First-principles data

We ran DFT (r2SCAN) on Ta2NbPO10 in No. 6 and found that its E_f is -2.62 eV/atom.
When the lead zirconium titanium oxide Pb2ZrTiO6 in No. 99 is calculated with DFT-PBEsol, the V/N is 13.5 Å^3/atom.
We ran DFT-PBEsol on the copper lead oxide Cu2PbO2 in No. 15 (+3.38% shear strain between [001] and [010]) and found that its strain energy is 1.101 meV/atom and its shearing stress is 0.705 GPa.
We ran DFT-PBEsol on Ti5Nb5Ge6 in Amm2 and found that its N(E) within ~0.4 eV of E_F is 0.729 states/eV per atom.
When a sheet of MoSe2 (+1.5% biaxial strain in its plane) is calculated with DFT-PBEsol, the ionization energy is 5.43 eV.
When the tungsten selenide WSe3 in No. 130 (-0.5% biaxial strain in the (001) plane) is calculated with GFN1-xTB (tight binding) (remark: doubtful: it relaxed to a cell whose proportions differ from the given one's by over 8%), the average electron effective mass is 0.77 m_0.
When La2Pb in P63/mmc is calculated with PET-OMat-S (machine-learned potential), the elastic stiffness constant C44 is 20.75 GPa.
We ran HSE06@PBE on ordered AlSe0.5S0.5 in No. 31 (+1% uniaxial strain along [001], other dimensions held) and found that its calculated E_g (direct) is 2.463 eV.